DFT results

| Formula | Case | Functional | Remark | Result |
|---|---|---|---|---|
| amorphous 1:4:1 indium-gallium-zinc oxide | O atom (bonded to 1 In and 2 Ga; 2.54 Å from the defect) at an O vacancy holding one H (charge -1; as H on metal; the missing O was bonded to 1 In and 3 Ga; nearest metals Ga at 1.8 Å, Ga at 2.0 Å, In at 2.5 Å, Ga at 2.5 Å and Ga at 3.1 Å) | HSE06 on r2SCAN geometries | such values missed their lab check; a learned potential made the glass; metals trap two of the electrons, and in HSE06 such forms are almost never as stable as charge +1 | quadrupole coupling C_Q of ¹⁷O 5.98 MHz |
| amorphous 1:3:2 indium-gallium-zinc oxide | O atom (bonded to 1 In, 1 Ga and 1 Zn; to 2 In and 1 Ga without the defect; 3.60 Å from the defect) at an O vacancy (charge 0; the missing O was bonded to 2 In, 1 Ga and 1 Zn; nearest metals In at 1.8 Å, Zn at 1.9 Å, In at 2.3 Å, Zn at 3.2 Å and Ga at 3.2 Å) | HSE06 on r2SCAN geometries | such values missed their lab check; a learned potential made the glass; includes a lasting rearrangement of the glass | quadrupole coupling C_Q of ¹⁷O 3.95 MHz |
| amorphous 2:1:1 indium-gallium-zinc oxide | O atom (bonded to 1 In, 2 Ga and 1 Zn; 3.85 Å from the defect) at interstitial H (charge -1; as H on metal; nearest metals In at 1.8 Å, Ga at 1.9 Å, Ga at 2.7 Å, Ga at 3.2 Å and In at 3.2 Å) | HSE06 on r2SCAN geometries | such values missed their lab check; a learned potential made the glass; the structure isn't a minimum in HSE06; usually not the lowest form at this charge; includes a lasting rearrangement of the glass | quadrupole coupling C_Q of ¹⁷O 3.72 MHz |
| amorphous GaZnO_x (Ga/Zn = 1/5) | O atom (bonded to 2 Ga and 2 Zn; 2.78 Å from the defect) at an O vacancy holding two H (charge +2; as one H on metal and a hydroxyl; the missing O was bonded to 4 Zn; nearest metals Zn at 1.9 Å, Zn at 2.0 Å, Zn at 2.4 Å, Zn at 2.7 Å and Zn at 3.5 Å) | HSE06 on r2SCAN geometries | such values missed their lab check; a learned potential made the glass | quadrupole coupling C_Q of ¹⁷O -2.84 MHz |
| amorphous In-Ga-Zn oxide (In:Ga:Zn = 3:2:1) | O atom (bonded to 1 In and 2 Ga; 3.52 Å from the defect) at interstitial H (charge -1; as a hydroxyl; nearest metals In at 2.6 Å, Ga at 2.6 Å, In at 2.6 Å, In at 2.6 Å and Ga at 2.9 Å) | LAK on r2SCAN geometries | such values missed their lab check; a learned potential made the glass; it may ionize in a larger cell; metals trap two of the electrons, and in HSE06 such forms are almost never as stable as charge +1; the sign means little, as η is near 1 | quadrupole coupling C_Q of ¹⁷O -4.34 MHz |
| amorphous InGaO_x (In/Ga = 1/1) | O atom (bonded to 3 In and 1 Ga; 3.95 Å from the defect) at interstitial H (charge +1; as a hydroxyl; nearest metals Ga at 2.5 Å, In at 2.6 Å, Ga at 2.6 Å, Ga at 2.7 Å and In at 2.8 Å) | HSE06 on r2SCAN geometries | such values missed their lab check; a learned potential made the glass; includes a lasting rearrangement of the glass | quadrupole coupling C_Q of ¹⁷O -2.33 MHz |
| amorphous InZnO_x (In/Zn = 1/1) | O atom (bonded to 2 In and 2 Zn; to 1 In and 2 Zn without the defect; 3.86 Å from the defect) at an O vacancy holding two H (charge +2; as one H on metal and a hydroxyl; the missing O was bonded to 3 In; nearest metals In at 1.9 Å, In at 2.3 Å, In at 2.7 Å, Zn at 3.3 Å and Zn at 3.4 Å) | HSE06 on r2SCAN geometries | such values missed their lab check; a learned potential made the glass; includes a lasting rearrangement of the glass; the sign means little, as η is near 1 | quadrupole coupling C_Q of ¹⁷O 2.51 MHz |
| amorphous 10:1:1 indium-gallium-zinc oxide | O atom (bonded to 4 In at 2.06 to 2.25 Å), melt-quench model no. 5, without defects | r2SCAN meta-GGA | such values missed their lab check; a learned potential made the glass; the sign means little, as η is near 1 | quadrupole coupling C_Q of ¹⁷O 1.50 MHz; field-gradient asymmetry η 0.92 |
| amorphous In-Zn oxide (In:Zn = 1:2) | O atom (bonded to 2 In and 2 Zn; 2.85 Å from the defect) at interstitial H (charge -1; as H on metal; nearest metals In at 1.9 Å, Zn at 2.0 Å, In at 2.2 Å, In at 3.2 Å and In at 3.2 Å) | LAK on r2SCAN geometries | such values missed their lab check; a learned potential made the glass; usually not the lowest form at this charge | quadrupole coupling C_Q of ¹⁷O -2.35 MHz |
| amorphous 2:3:1 indium-gallium-zinc oxide | O atom (bonded to 3 In; to 4 In without the defect; 2.56 Å from the defect) at an O vacancy holding two H (charge 0; as two H on metals; the missing O was bonded to 1 In and 2 Ga; nearest metals In at 1.9 Å, Ga at 2.0 Å, Ga at 2.5 Å, Ga at 3.2 Å and Ga at 3.6 Å) | r2SCAN meta-GGA | such values missed their lab check; a learned potential made the glass; includes a lasting rearrangement of the glass | quadrupole coupling C_Q of ¹⁷O 2.66 MHz; field-gradient asymmetry η 0.35 |
| amorphous InGaZnO4 of low density (4.75 g/cm³) | O atom (bonded to 2 In and 1 Ga; 3.85 Å from the defect) at an O vacancy with one H 4.1 Å away (charge +1; as H on metal; the missing O was bonded to 2 Ga and 1 Zn; the metals nearest to the vacant site are Zn at 2.0 Å, Ga at 2.5 Å, Ga at 3.3 Å, In at 3.6 Å and In at 3.7 Å) | LAK on r2SCAN geometries | such values missed their lab check; a learned potential made the glass; includes a lasting rearrangement of the glass | quadrupole coupling C_Q of ¹⁷O 4.16 MHz |
| amorphous InZnO_x (In/Zn = 1/3) | O atom (bonded to 2 In and 3 Zn; to 1 In and 3 Zn without the defect; 3.27 Å from the defect) at an O vacancy (charge +2; the missing O was bonded to 1 In and 2 Zn; nearest metals Zn at 2.2 Å, In at 2.2 Å, Zn at 2.2 Å, Zn at 2.5 Å and Zn at 2.8 Å) | r2SCAN meta-GGA | such values missed their lab check; a learned potential made the glass; the sign means little, as η is near 1 | quadrupole coupling C_Q of ¹⁷O -2.16 MHz; field-gradient asymmetry η 0.90 |
| amorphous 2:1:2 indium-gallium-zinc oxide | O atom (bonded to 2 Ga and 2 Zn; 3.24 Å from the defect) at an O vacancy holding two H (charge +2; as one H on metal and a hydroxyl; the missing O was bonded to 3 In and 1 Zn; nearest metals Zn at 1.9 Å, In at 2.1 Å, In at 2.2 Å, Ga at 3.7 Å and In at 3.8 Å) | r2SCAN meta-GGA | such values missed their lab check; a learned potential made the glass | quadrupole coupling C_Q of ¹⁷O 4.15 MHz; field-gradient asymmetry η 0.81 |
| amorphous 2:1:3 indium-gallium-zinc oxide | O atom (bonded to 1 In, 1 Ga and 1 Zn at 1.92 to 2.13 Å), melt-quench model no. 5, without defects | HSE06 on r2SCAN geometries | such values missed their lab check; a learned potential made the glass | quadrupole coupling C_Q of ¹⁷O 4.48 MHz |
| Ga2O3 in the amorphous phase | O atom (bonded to 3 Ga; to 4 Ga without the defect; 2.36 Å from the defect) at an O vacancy (charge 0; the missing O was bonded to 3 Ga; nearest metals Ga at 1.6 Å, Ga at 1.7 Å, Ga at 1.8 Å, Ga at 3.2 Å and Ga at 3.4 Å) | r2SCAN meta-GGA | such values missed their lab check; a learned potential made the glass | quadrupole coupling C_Q of ¹⁷O 2.98 MHz; field-gradient asymmetry η 0.50 |
| amorphous GaZnO_x (Ga/Zn = 5/1) | O atom (neighbours Ga at 1.86 Å (which has 4 O), Ga at 1.90 Å (4 O), Ga at 1.94 Å (3 O); 2.88 Å from the defect) at an O vacancy with one H 2.2 Å away (charge -1; as H on metal; the missing O was bonded to 2 Ga and 1 Zn; the metals nearest to the vacant site are Ga at 1.6 Å, Ga at 1.7 Å, Zn at 2.4 Å, Ga at 3.0 Å and Ga at 3.1 Å) | LAK on r2SCAN geometries | such values missed their lab check; a learned potential made the glass; metals trap two of the electrons | quadrupole coupling C_Q of ¹⁷O 5.03 MHz; field-gradient asymmetry η 0.46 |
| amorphous In-Ga oxide (In:Ga = 1:5) | O atom (bonded to 3 Ga at 1.85 to 1.90 Å), defect-free, quenched sample 8 | r2SCAN meta-GGA | such values missed their lab check; a learned potential made the glass | quadrupole coupling C_Q of ¹⁷O 5.33 MHz; field-gradient asymmetry η 0.55 |
| amorphous 4:1:1 indium-gallium-zinc oxide | O atom (bonded to 2 In and 1 Ga at 1.82 to 2.17 Å), melt-quench model no. 5, without defects | HSE06 on r2SCAN geometries | such values missed their lab check; a learned potential made the glass | quadrupole coupling C_Q of ¹⁷O 3.93 MHz |
| amorphous GaZnO_x (Ga/Zn = 2/1) | O atom (bonded to 2 Ga and 1 Zn at 1.85 to 1.98 Å), melt-quench model no. 8, without defects | HSE06 on r2SCAN geometries | such values missed their lab check; a learned potential made the glass | quadrupole coupling C_Q of ¹⁷O 4.30 MHz |
| amorphous In-Ga-Zn oxide (In:Ga:Zn = 5:1:3) | O atom (bonded to 3 In and 1 Ga; to 2 In and 1 Ga without the defect; 3.52 Å from the defect) at interstitial H (charge -1; as a hydroxyl; nearest metals Zn at 2.6 Å, Zn at 2.6 Å, In at 2.6 Å, In at 2.6 Å and Ga at 2.7 Å) | HSE06 on r2SCAN geometries | such values missed their lab check; a learned potential made the glass; metals trap two of the electrons, and in HSE06 such forms are almost never as stable as charge +1; includes a lasting rearrangement of the glass; the sign means little, as η is near 1 | quadrupole coupling C_Q of ¹⁷O -2.99 MHz |
| amorphous In-Ga oxide (In:Ga = 1:2) | O atom (bonded to 2 In and 1 Ga; 3.10 Å from the defect) at an O vacancy with one H 3.4 Å away (charge +1; as H on metal; the missing O was bonded to 1 In and 3 Ga; the metals nearest to the vacant site are Ga at 1.8 Å, Ga at 2.0 Å, Ga at 2.2 Å, In at 2.7 Å and Ga at 3.3 Å) | HSE06 on r2SCAN geometries | such values missed their lab check; a learned potential made the glass | quadrupole coupling C_Q of ¹⁷O 3.92 MHz |
| amorphous 1:3:6 indium-gallium-zinc oxide | O atom (bonded to 1 In, 1 Ga and 1 Zn; 3.09 Å from the defect) at interstitial H (charge -1; as a hydroxyl; nearest metals Ga at 2.5 Å, Zn at 2.7 Å, Ga at 2.8 Å, Zn at 2.9 Å and In at 2.9 Å) | HSE06 on r2SCAN geometries | such values missed their lab check; a learned potential made the glass; metals trap two of the electrons, and in HSE06 such forms are almost never as stable as charge +1; includes a lasting rearrangement of the glass | quadrupole coupling C_Q of ¹⁷O 4.01 MHz |
| amorphous In-Zn oxide (In:Zn = 2:1) | O atom (bonded to 2 In and 1 Zn; to 2 In and 2 Zn without the defect; 2.38 Å from the defect) at an O vacancy (charge 0; the missing O was bonded to 3 In and 1 Zn; nearest metals In at 1.6 Å, Zn at 1.8 Å, In at 2.0 Å, In at 2.9 Å and In at 3.7 Å) | r2SCAN meta-GGA | such values missed their lab check; a learned potential made the glass; includes a lasting rearrangement of the glass | quadrupole coupling C_Q of ¹⁷O 4.25 MHz; field-gradient asymmetry η 0.66 |
| amorphous 1:2:1 indium-gallium-zinc oxide | O atom (bonded to 3 In; 2.96 Å from the defect) at an O vacancy holding two H (charge +2; as one H on metal and a hydroxyl; the missing O was bonded to 1 In, 1 Ga and 1 Zn; nearest metals Zn at 1.9 Å, Ga at 2.1 Å, In at 2.9 Å, Ga at 3.3 Å and Ga at 3.3 Å) | HSE06 on r2SCAN geometries | such values missed their lab check; a learned potential made the glass | quadrupole coupling C_Q of ¹⁷O 5.26 MHz |
| amorphous GaZnO_x (Ga/Zn = 1/2) | O atom (bonded to 1 Ga and 2 Zn; 2.77 Å from the defect) at an O vacancy (charge +2; the missing O was bonded to 2 Ga and 2 Zn; nearest metals Zn at 2.1 Å, Ga at 2.5 Å, Ga at 2.6 Å, Ga at 2.6 Å and Zn at 2.7 Å) | LAK on r2SCAN geometries | such values missed their lab check; a learned potential made the glass | quadrupole coupling C_Q of ¹⁷O 2.94 MHz |
| amorphous 5:1:6 indium-gallium-zinc oxide | O atom (bonded to 2 In and 2 Zn at 1.98 to 2.52 Å), melt-quench model no. 7, without defects | HSE06 on r2SCAN geometries | such values missed their lab check; a learned potential made the glass | quadrupole coupling C_Q of ¹⁷O 3.41 MHz |
| amorphous InGaO_x (In/Ga = 3/1) | O atom (bonded to 4 In; 2.93 Å from the defect) at interstitial H (charge -1; as H on metal; nearest metals In at 1.8 Å, In at 1.9 Å, In at 3.0 Å, In at 3.1 Å and In at 3.1 Å) | LAK on r2SCAN geometries | such values missed their lab check; a learned potential made the glass; usually not the lowest form at this charge | quadrupole coupling C_Q of ¹⁷O -1.83 MHz |
| amorphous GaZnO_x (Ga/Zn = 1/1) | O atom (neighbours Ga at 1.86 Å (which has 5 O), Ga at 1.88 Å (4 O), Zn at 2.03 Å (5 O); 3.64 Å from the defect) at interstitial H (charge -1; as H on metal; nearest metals Zn at 1.6 Å, Zn at 1.8 Å, Ga at 3.1 Å, Ga at 3.2 Å and Zn at 3.3 Å) | r2SCAN meta-GGA | such values missed their lab check; a learned potential made the glass; usually not the lowest form at this charge | quadrupole coupling C_Q of ¹⁷O 4.91 MHz; field-gradient asymmetry η 0.52 |
| amorphous InZnO_x (In/Zn = 5/1) | O atom (bonded to 4 In; 3.02 Å from the defect) at interstitial H (charge -1; as a hydroxyl; nearest metals Zn at 2.4 Å, In at 2.6 Å, In at 2.6 Å, In at 2.7 Å and In at 2.9 Å) | HSE06 on r2SCAN geometries | such values missed their lab check; a learned potential made the glass; metals trap two of the electrons, and in HSE06 such forms are almost never as stable as charge +1; includes a lasting rearrangement of the glass | quadrupole coupling C_Q of ¹⁷O 2.77 MHz |
| amorphous 3:1:1 indium-gallium-zinc oxide | O atom (bonded to 3 In and 1 Zn; 3.77 Å from the defect) at interstitial H (charge -1; as H on metal; nearest metals Zn at 1.6 Å, In at 1.9 Å, In at 3.0 Å, In at 3.4 Å and In at 3.5 Å) | LAK on r2SCAN geometries | such values missed their lab check; a learned potential made the glass; usually not the lowest form at this charge; the sign means little, as η is near 1 | quadrupole coupling C_Q of ¹⁷O 0.74 MHz |
| In2O3 in the amorphous phase | O atom (bonded to 4 In at 2.13 to 2.32 Å), melt-quench model no. 5, without defects | HSE06 on r2SCAN geometries | such values missed their lab check; a learned potential made the glass | quadrupole coupling C_Q of ¹⁷O -2.61 MHz |
| amorphous InZnO_x (In/Zn = 1/5) | O atom (bonded to 4 Zn; 2.72 Å from the defect) at an O vacancy (charge +2; the missing O was bonded to 4 Zn; nearest metals Zn at 1.7 Å, Zn at 2.4 Å, Zn at 2.7 Å, Zn at 2.9 Å and In at 3.1 Å) | HSE06 on r2SCAN geometries | such values missed their lab check; a learned potential made the glass; includes a lasting rearrangement of the glass | quadrupole coupling C_Q of ¹⁷O -2.52 MHz |